Calculated properties

r²SCAN with HSE06's shift predicts that amorphous Sb40Se36Te24 (remark: a learned potential made the glass; this method failed a lab check: Tauc gap, between like materials) has a computed E<sub>g</sub> (Tauc) of 1.04 eV. r²SCAN with HSE06's shift gives amorphous ZrTiPbO<sub>x</sub> (Zr:Ti:Pb = 50:29:21) (remark: a learned potential made the glass) a computed E<sub>g</sub> (Tauc) of 3.84 eV and an optical constant n at 633 nm of 2.283. r²SCAN with HSE06's shift gives amorphous BSiO<sub>x</sub> (B:Si = 70:30) (remark: a learned potential made the glass) a computed E<sub>g</sub> (Tauc) of 8.20 eV and an optical constant n at 633 nm of 1.455. r²SCAN with HSE06's shift gives amorphous SiBKO<sub>x</sub> (Si:B:K = 51:42:7) (remark: a learned potential made the glass) a computed E<sub>g</sub> (Tauc) of 7.77 eV and an optical constant n at 633 nm of 1.468. r²SCAN with HSE06's shift predicts that amorphous Ge–Te–Se (18 at.% Ge, 32 at.% Te and 50 at.% Se) (remark: a learned potential made the glass; this method failed a lab check: Tauc gap, between like materials) has a computed E<sub>g</sub> (Tauc) of 1.12 eV. r²SCAN with HSE06's shift gives amorphous As–Sb–Te (50 at.% As, 18 at.% Sb and 32 at.% Te) (remark: a learned potential made the glass; this method failed a lab check: Tauc gap, between like materials) a computed E<sub>g</sub> (Tauc) of 0.572 eV. r²SCAN with HSE06's shift predicts that amorphous Si94B6 oxynitride with 94% N (remark: a learned potential made the glass) has a computed E<sub>g</sub> (Tauc) of 4.36 eV and an optical constant n at 633 nm of 2.005. r²SCAN with HSE06's shift gives amorphous HfTiLaO<sub>x</sub> (Hf:Ti:La = 57:23:20) (remark: a learned potential made the glass) a computed E<sub>g</sub> (Tauc) of 4.51 eV and an optical constant n at 633 nm of 2.146. r²SCAN with HSE06's shift gives amorphous LaNbO<sub>x</sub> (La:Nb = 63:37) (remark: a learned potential made the glass) a computed E<sub>g</sub> (Tauc) of 4.75 eV and an optical constant n at 633 nm of 2.091. r²SCAN with HSE06's shift gives amorphous PbBiNbO<sub>x</sub> (Pb:Bi:Nb = 50:43:7) (remark: a learned potential made the glass) a computed E<sub>g</sub> (Tauc) of 2.90 eV and an optical constant n at 633 nm of 2.376. r²SCAN with HSE06's shift gives amorphous Si50La25Ti25 oxide (remark: a learned potential made the glass) a computed E<sub>g</sub> (Tauc) of 4.35 eV and an optical constant n at 633 nm of 1.840. r²SCAN with HSE06's shift predicts that amorphous Ta55La18Nb16Hf11 oxide (remark: a learned potential made the glass) has a computed E<sub>g</sub> (Tauc) of 4.58 eV and an optical constant n at 633 nm of 2.100. r²SCAN with HSE06's shift predicts that amorphous Ge25Te55Se20 (remark: a learned potential made the glass; this method failed a lab check: Tauc gap, between like materials) has a computed E<sub>g</sub> (Tauc) of 0.792 eV. r²SCAN with HSE06's shift predicts that amorphous Ge–Te–S (18 at.% Ge, 50 at.% Te and 32 at.% S) (remark: a learned potential made the glass; this method failed a lab check: Tauc gap, between like materials) has a computed E<sub>g</sub> (Tauc) of 0.890 eV. r²SCAN with HSE06's shift gives amorphous SiGaO<sub>x</sub> (Si:Ga = 61:39) (remark: a learned potential made the glass) a computed E<sub>g</sub> (Tauc) of 4.70 eV and an optical constant n at 633 nm of 1.574. r²SCAN with HSE06's shift gives amorphous As–Se–S (19 at.% As, 37 at.% Se and 44 at.% S) (remark: a learned potential made the glass; this method failed a lab check: Tauc gap, between like materials) a computed E<sub>g</sub> (Tauc) of 1.81 eV. r²SCAN with HSE06's shift gives amorphous Ge43Si6Te27Se24 (remark: a learned potential made the glass; this method failed a lab check: Tauc gap, between like materials) a computed E<sub>g</sub> (Tauc) of 0.625 eV. r²SCAN with HSE06's shift gives amorphous Si70B21Al9 oxynitride with 70% N (remark: a learned potential made the glass) a computed E<sub>g</sub> (Tauc) of 4.62 eV and an optical constant n at 633 nm of 1.850. r²SCAN with HSE06's shift predicts that amorphous In–Si–Se (20 at.% In, 22 at.% Si and 58 at.% Se) (remark: a learned potential made the glass; this method failed a lab check: Tauc gap, between like materials) has a computed E<sub>g</sub> (Tauc) of 1.55 eV. r²SCAN with HSE06's shift gives amorphous Si68Y20Al12 oxynitride with 60% N (remark: a learned potential made the glass) a computed E<sub>g</sub> (Tauc) of 4.55 eV and an optical constant n at 633 nm of 1.944. r²SCAN with HSE06's shift predicts that amorphous silicon aluminum oxide (Al/(Si+Al) = 0.17) (remark: a learned potential made the glass) has a computed E<sub>g</sub> (Tauc) of 7.11 eV and an optical constant n at 633 nm of 1.484. r²SCAN with HSE06's shift gives amorphous Sb20Ge14Se50Te16 (remark: a learned potential made the glass; this method failed a lab check: Tauc gap, between like materials) a computed E<sub>g</sub> (Tauc) of 1.30 eV. r²SCAN with HSE06's shift predicts that amorphous Ga–As–Se (17 at.% Ga, 50 at.% As and 33 at.% Se) (remark: a learned potential made the glass; this method failed a lab check: Tauc gap, between like materials) has a computed E<sub>g</sub> (Tauc) of 1.13 eV. r²SCAN with HSE06's shift gives amorphous SiYAlO<sub>x</sub> (Si:Y:Al = 50:38:12) (remark: a learned potential made the glass) a computed E<sub>g</sub> (Tauc) of 6.36 eV and an optical constant n at 633 nm of 1.711. r²SCAN with HSE06's shift predicts that amorphous titanium silicon oxide (Ti<sub>0.67</sub>Si<sub>0.33</sub>O<sub>2</sub>) (remark: a learned potential made the glass) has a computed E<sub>g</sub> (Tauc) of 4.34 eV and an optical constant n at 633 nm of 2.051. r²SCAN with HSE06's shift gives amorphous titanium niobium oxide (Nb/(Ti+Nb) = 0.1) (remark: a learned potential made the glass) a computed E<sub>g</sub> (Tauc) of 4.02 eV and an optical constant n at 633 nm of 2.422. r²SCAN with HSE06's shift gives amorphous La63Ti37 oxide (remark: a learned potential made the glass) a computed E<sub>g</sub> (Tauc) of 4.73 eV and an optical constant n at 633 nm of 2.107. r²SCAN with HSE06's shift gives amorphous Si71B13Al8Y8 oxynitride with 40% N (remark: a learned potential made the glass) a computed E<sub>g</sub> (Tauc) of 4.98 eV and an optical constant n at 633 nm of 1.733. r²SCAN with HSE06's shift gives amorphous TaBiSiO<sub>x</sub> (Ta:Bi:Si = 58:34:8) (remark: a learned potential made the glass) a computed E<sub>g</sub> (Tauc) of 4.27 eV and an optical constant n at 633 nm of 2.192. r²SCAN with HSE06's shift gives amorphous HfNbTaO<sub>x</sub> (Hf:Nb:Ta = 50:37:13) (remark: a learned potential made the glass) a computed E<sub>g</sub> (Tauc) of 4.44 eV and an optical constant n at 633 nm of 2.111. r²SCAN with HSE06's shift gives amorphous Ge–Te–Se (30 at.% Ge, 45 at.% Te and 25 at.% Se) (remark: a learned potential made the glass; this method failed a lab check: Tauc gap, between like materials) a computed E<sub>g</sub> (Tauc) of 0.741 eV. r²SCAN with HSE06's shift gives amorphous ZnGeWAlO<sub>x</sub> (Zn:Ge:W:Al = 50:28:17:5) (remark: a learned potential made the glass) a computed E<sub>g</sub> (Tauc) of 4.08 eV and an optical constant n at 633 nm of 1.893.